| Formula | Space group | Method | Reflectance (450 nm) [%] | Reflectance (550 nm) [%] | Reflectance (633 nm) [%] | Reflectance (650 nm) [%] |
|---|---|---|---|---|---|---|
| YbNiSn | Pnma | r²SCAN | 45 | 48 | 51 | 52 |
| La6 P2 S3 Sb1 | C2/m | r2SCAN+rVV10 | 28 | 26 | 19 | 18 |
| Ca1 Ga1 Ni4 | Cmmm | r²SCAN | 55 | 60 | 62 | 62 |
| Al1 Ga1 Sn2 Sr3 | Imm2 | r²SCAN | 48 | 46 | 43 | 43 |